Calculated properties

BaCa<sub>2</sub>ZnO<sub>4</sub> (space group Cmcm, No. 63); DFT-r2SCAN; volume 15 Å^3/atom
NbAu8Al2 (space group C2/m); DFT-r2SCAN; volume 17 Å^3/atom
LiYI4 (space group C2/m); r2SCAN+rVV10; volume 37 Å^3/atom
Cs<sub>2</sub>NaTi<sub>3</sub>F<sub>12</sub> (space group R-3m, No. 166); r2SCAN+U; volume 17 Å^3/atom
Bi<sub>2</sub>Mo<sub>3</sub>O<sub>10</sub>(TeO<sub>3</sub>)<sub>2</sub> (space group C2/c, No. 15); DFT-r2SCAN; volume 14 Å^3/atom
Li<sub>3</sub>Ce<sub>2</sub>AgS<sub>6</sub> (space group C2/m, No. 12); DFT-r2SCAN; volume 20 Å^3/atom
Y<sub>5</sub>Pt<sub>2</sub>In (space group I4/mcm, No. 140); DFT-r2SCAN; volume 26 Å^3/atom
ScCo3Si7 (space group R-3c); DFT-r2SCAN; volume 13 Å^3/atom
La<sub>2</sub>Ag<sub>2</sub>Au<sub>3</sub> (space group Cmcm, No. 63); DFT-r2SCAN; volume 24 Å^3/atom
GeNb2O6 (space group R3); DFT-r2SCAN; volume 14 Å^3/atom
Co3Ni (space group R-3m); DFT-r2SCAN; volume 11 Å^3/atom
MnNiSi<sub>2</sub> (space group Cm, No. 8); DFT-r2SCAN; volume 11 Å^3/atom